DFT results

With GGA-PBEsol, we obtain for tetragonal MgSnN2(110) surface (I-42d) (film 3.4 angstroms in thickness) a surface energy of 1.5 J/m2.

With rev-vdW-DF2+U+SOC, we obtain for tetragonal GdFe2B2 (I4/mmm) a computed band gap of 0.0 eV.

Calculations on As replacing Ge (site 1 of 2) in cubic Fe2AlGe (Pm-3m) (1/8 substitution) with r2SCAN+rVV10 yield a substitution energy of 0.0 eV.

With r²SCAN, we obtain for the (001) surface of Ge2Si (P21) (11.7 Å film, hydrogen-capped) an electron affinity of 3.6 eV.

Calculations on Al substituting for Zn (14-fold site) in Cu4Zn8Sn (C2/m) (1 in 16) with HISS yield a density of states within about 0.4 eV of the Fermi level of 0.242 states/eV per atom.

Calculations on the (10-10) surface of Y2GaTe (R-3m) (9.3 Å film) with GGA-PBEsol yield a mean distance to the nearest neighbour of 2.867 Å, a distance between the film's outermost nuclei of 8.149 Å and a shortest distance between two atoms of 2.543 Å.

Calculations on As substituting for Se (site 3 of 6) in NbWMoSe6 (Cm) (1 in 18) with HSE12s yield a density of states within about 0.4 eV of the Fermi level of 0.298 states/eV per atom.

Calculations on a sheet of 12H-CdI2 (P-3m1) (2 layers) with DFT-LDA yield a cleavage energy of 0.2 J/m2.

With r²SCAN, we obtain for Ru substituting for Ir in V6IrNi (Pm-3) (1 in 4) a substitution energy of 0.9 eV.

Calculations on orthorhombic NaCuZrTe3(100) surface (Pnma) (film 7.4 angstroms in thickness) with HISS yield a computed smallest direct gap of 0.763 eV.

With MS-B86bl, we obtain for oP10-FeB4 a density of states within about 0.4 eV of the Fermi level of 0.323 states/eV per atom.

Calculations on a neutral Ga vacancy (site 1 of 2) in Y3In3Ga2N8 (Pm) (32-atom cell) with r²SCAN yield a net spin moment of the cell of 3 μB and a largest spin moment on one atom of 0.678 μB.

Calculations on the (11-20) surface of wurtzite MgS (P63mc) (14.1 Å film) with HSE yield a computed band gap of 4.5 eV.

Calculations on orthorhombic Pt2Co5Cu (Cmmm) with MACE-MPA-0 (machine-learned potential) yield a bulk modulus of 204 GPa.

Calculations on tetragonal YNpH4 (P4/mmm) with GGA-PBEsol (remark: doubtful: the average over energy may be far from the value at the Fermi level itself, and can even change the other way) yield a density of states within about 0.4 eV of the Fermi level of 0.831 states/eV per atom.

Calculations on monoclinic NbW2Mo8 (C2/m) with HSE yield a density of states within about 0.4 eV of the Fermi level of 0.394 states/eV per atom.

Calculations on trigonal UV2O6(11-20) surface (P-31m) (film 9.9 angstroms in thickness) with HSE (remark: doubtful) yield an electron affinity of 4.1 eV.

Calculations on Sn substituting for As in RbK2Cu3As2 (R-3m) (1 in 8) with HSE (remark: doubtful: it includes the strain energy of another functional's geometry) yield a substitution energy of 2.3 eV.

With GGA-PBEsol, we obtain for rhombohedral Ba2NiP (R3m) a formation energy of -0.7 eV/atom.

Calculations on Sn substituting for Te (site 1 of 3) in 1T'-TaTe2 (C2/m) (8.33% Sn) with v2-sregTM yield a density of states within about 0.4 eV of the Fermi level of 0.505 states/eV per atom.

Calculations on Pt replacing Au (site 1 of 3) in rhombohedral Ba3Au4 (R-3) (1/16 substitution) with GGA-PBEsol yield a density of states within about 0.4 eV of the Fermi level of 0.500 states/eV per atom.

Calculations on Zr substituting for Nb (6-fold site) in Nb3Si2 (P4/mbm) (1 in 18) with HSE yield a density of states within about 0.4 eV of the Fermi level of 0.428 states/eV per atom.

Calculations on monoclinic Ni7Zn3(010) surface (C2/m) (film 7.2 angstroms in thickness) with r²SCAN (remark: doubtful) yield a surface energy of 2.1 J/m2.

With r²SCAN, we obtain for orthorhombic Sc6NiGa5 (Cmmm) a formation energy of -0.6 eV/atom.

Calculations on Pb replacing Bi in tetragonal LaBiO2Te (I4mm) (1/5 substitution) with GGA-PBEsol (remark: doubtful: the moment doesn't fit the electron count, so bands are partly filled on this k-mesh) yield a computed widest gap near the Fermi level of 1.071 eV and a computed gap between filled and empty levels of 0.000 eV.

With GGA-PBEsol, we obtain for a neutral Ni vacancy (site 4 of 4) in orthorhombic RhNi4CuAl6 (Amm2) (24-atom cell, chemical potentials of the pure elements) a formation energy of 1.3 eV.

With r²SCAN, we obtain for orthorhombic Hf2TiSnZn2N2 (Amm2) a density of 9.469 g/cm³, a mean distance to the nearest neighbour of 2.254 Å, a lattice constant a of 4.291 Å, a lattice constant b of 3.196 Å, a lattice constant c of 17.45 Å and a mean distance from Ti to its 4 nearest neighbours of 2.161 Å.

With r²SCAN, we obtain for orthorhombic Sc3Ir2Co(010) surface (Cmmm) (film 13.4 angstroms in thickness) a mean distance to the nearest neighbour of 2.714 Å, a distance between the film's outermost nuclei of 11.39 Å and a shortest distance between two atoms of 2.651 Å.

Calculations on EuTl3 (Pm-3m) with GGA-PBEsol yield a magnetic moment of 1.8 μB/atom.

With GGA-PBEsol, we obtain for Mn replacing Fe (next to 4 Co, 4 Fe and 4 Ni) in tetragonal Fe5CoPd2Ni2 (P4/mmm) (doped with 10% manganese) a density of states within about 0.4 eV of the Fermi level of 0.935 states/eV per atom, a spin polarisation near the Fermi level of -46.25 %, a net spin moment of the cell of 35.29 μB and a largest spin moment on one atom of 3.045 μB.

Calculations on a sheet of ZrSnSe4 (P21/m) (1 layer) with r2SCAN+rVV10 yield an electron affinity of 5.2 eV.

With MS-PBEl, we obtain for monoclinic Nb2W2S3Se5 (Pm) a density of states within about 0.4 eV of the Fermi level of 0.406 states/eV per atom.